{"compound": "monoclinic Mn1 O4 Sb1", "space_group": "P2_1/c", "method": "r2SCAN", "mean atomic volume [A^3/atom]": 11}
{"compound": "tetragonal Dy1 Pt2 Si2", "space_group": "P4/nmm", "method": "r2SCAN", "D_calc [g/cm³]": 11.84, "formation energy with respect to competing phases [meV per atom]": -62, "density of states at the Fermi energy [per eV per atom]": 0.44}
{"compound": "orthorhombic In1 Li1 Na2 P2", "space_group": "Ibam", "method": "HSE06", "heat of formation [eV/atom]": -0.5}
{"compound": "TbCuAsH", "space_group": "P4/nmm", "method": "r2SCAN", "heat of formation [eV/atom]": -0.9}
{"compound": "tetragonal As4 Hg1 Mg1 Si2", "space_group": "I-4", "method": "r2SCANh", "net spin moment [μB/atom]": 0.0}
{"compound": "cubic Ag3 S4 Ta1", "space_group": "P-43m", "method": "phonons at Γ and the response to a field (r2SCAN)", "static permittivity entered in the AMSET transport calculation": 4.8, "effective polar phonon frequency in energy units [meV]": 36}
{"compound": "CuHg2AlSe4", "space_group": "I-4", "method": "HSE06 with spin-orbit coupling", "HSE06 direct–fundamental gap difference including SOC [eV]": 0.00, "spin–orbit lowering of the HSE06 gap Eg [eV]": 0.08}
{"compound": "tetragonal Fe1 In3", "space_group": "P4_2/mnm", "system": "(101)-oriented surface", "method": "r2SCAN", "surface energy per unit area [J/m2]": 0.7}